crystal & space group & theory & refractive indices for light polarised (along a) & refractive indices for light polarised (along b) & refractive indices for light polarised (along c) \\
\hline
thallium dihydrogen phosphite & No. 33 & r2SCAN meta-GGA & 1.734 & 1.741 & 1.719 \\